DFT results

Ba3MgSb2O9 [P63/mmc], (10-10) surface, ending in half a plane of Ba2Mg2 over O, from the bulk band edges
functional: HSE06
conduction band minimum below the vacuum level: 0.6 eV

PtGe2 [Pnnm], dilute P solute
functional: r2SCAN
remark: it replaces Ge; with a chemical potential of 0.0 eV for the replaced atom
solution energy relative to the elemental solute: -0.31 eV

beta-magnesium molybdate, native oxygen interstitial (Oᵢ), in the growth that favours it most
functional: r2SCAN with HSE06 band edges
remark: further charges may be stable
formation energy (E_F = E_g/2): 2.71 eV

Rb2PuO2Cl4 [C2/m], (001) surface, ending in Rb over O
functional: r2SCAN+rVV10
outward shift δz of outer Rb atoms with respect to mid-slab: -0.16 angstrom

ordered Zr₀.₅Ti₀.₅O₂ [P2/c, no. 13], substitutional iron impurity at the zirconium site (Fe_Zr)
functional: r2SCAN with HSE06 band edges
remark: further charges may be stable
number of unpaired spins in charge state +4: 4
number of unpaired spins in charge state +3: 3
number of unpaired spins in charge state +1: 3
number of unpaired spins in charge state 0: 4
number of unpaired spins in charge state -1: 5
number of unpaired spins in charge state -2: 4

gallium arsenide, sulfur-sulfur pair (S_As–S_As)
functional: HSE06
complex binding energy for S_As⁺¹ + S_As⁺¹ -> (S_As-S_As)⁺² (positive means attraction): -0.28 eV

ordered TiGe₀.₂₅Si₁.₇₅ [I2₁2₁2₁, no. 24], neutral vacant titanium site (Va_Ti), site 4c at 0 0.25 0.88, Ti-rich
functional: r2SCAN
defect formation energy without geometry optimisation: 4.18 eV
Δμ_tot: 0.0 μB

Rb2AgAs3Se6 [P21/c], Ag vacancy
functional: r2SCAN+rVV10 with HSE06 band edges
remark: further charges may be stable
emission FWHM at 300 K for electron capture in charge state 0: 0.39 eV

La2Pd2In [P4/mbm], (100) surface, ending in half a plane of In over Pd
functional: r2SCAN
vacuum work function: 3.6 eV

silicon, sodium-gold pair (Naᵢ–Au_Si)
functional: HSE06
M_tot (q = -1): 1 μB
M_tot (q = -2): 0 μB

Mg5CdS6 [C2/m], Mg vacancy, site 4g at 0 0.33 0, in the growth that favours it most
functional: r2SCAN with HSE06 band edges
remark: further charges may be stable
formation energy (E_F = E_g/2): 0.33 eV

zinc oxide, nitrogen in an interstitial position (Nᵢ), in the growth that favours it most
functional: r2SCAN with HSE06 band edges
remark: further charges may be stable
formation energy (E_F = E_g/2): 4.64 eV

β-V₃S, dilute substitutional magnesium impurity at the vanadium site (Mg_V)
functional: r2SCAN
solution enthalpy at the solid solubility limit: 2.19 eV
volume change: 4.1 Å³ per solute atom

As2 H1 O6 P1 [P2₁/c, no. 14]
functional: r2SCAN+rVV10
layer exfoliation energy: 13.7 meV/Å²
E_exf per atom: 32 meV atom⁻¹
single-layer ionization energy (IE): 7.29 eV
monolayer electron affinity χ: 2.14 eV

Si1 Sn3 Zr5 [P6₃/mcm, no. 193], (0001) face, terminated by Zr (out of Zr₂Si), with Zr₃Sn₃ beneath
functional: r2SCAN
vacuum work function: 3.3 eV

bromellite (beryllium oxide), lithium-boron pair (Li_Be–B_Be)
functional: PBE0
(0/+1) CTL above the VBM: 0.70 eV
(-2/0) CTL above the VBM: 8.33 eV

In7GeIrO8 [F-43m], F on O's site, site 16e at 0.6 0.6 0.6, in the growth that favours it most
functional: r2SCAN with HSE06 band edges
formation energy E_f of the defect with charge +1 for a Fermi level at the top of the valence band: -0.97 eV
formation energy E_f of the defect with charge 0 for a Fermi level at the top of the valence band: 0.41 eV
formation energy E_f of the defect with charge -1 for a Fermi level at the top of the valence band: 2.31 eV

Au1 Si1 Th1 [P6̄m2, no. 187], dilute substitutional boron impurity at the silicon site (B_Si)
functional: r2SCAN
remark: with a chemical potential of -1.19 eV for the replaced atom
solution energy relative to the elemental solute: 0.55 eV

Tl2GeSe3 [P-1], Ge vacancy
functional: HSE06
remark: further charges may be stable
(0/+2) CTL above the VBM: 0.20 eV
(0/+2) CTL below the CBM: 1.39 eV
(-2/0) CTL above the VBM: 1.01 eV
(-2/0) CTL below the CBM: 0.59 eV
(-4/-2) CTL above the VBM: 1.30 eV
(-4/-2) CTL below the CBM: 0.29 eV

copper(I) phosphate [P3̄m1, no. 164], (101̄2) face, terminated by 2 Cu (out of Cu₂O₂), with O, 2 O (out of Cu₂O₂) and Cu beneath
functional: r2SCAN
outward shift δz of outer Cu atoms with respect to mid-slab: -0.53 angstrom

C1 N3 Ti4 [Pm3̄m, no. 221], neutral vacant titanium site (Va_Ti), site 1a at 0 0 0, Ti-rich
functional: r2SCAN
formation energy E_f: 3.4 eV

KBH4 [P42/nmc], (100) surface, ending in H over KBH2, from the bulk band edges
functional: HSE06
IP: 7.7 eV

wurtzite-derived cadmium germanium nitride, (010) face, N-terminated, with CdGe beneath, from the bulk band edges
functional: HSE06
conduction band minimum below the vacuum level: 4.3 eV

trizinc diantimonide [C2/m, no. 12], (001) face, Zn-terminated, with Sb beneath
functional: r2SCAN+rVV10
outward shift δz of outer Zn atoms with respect to mid-slab: -1.52 angstrom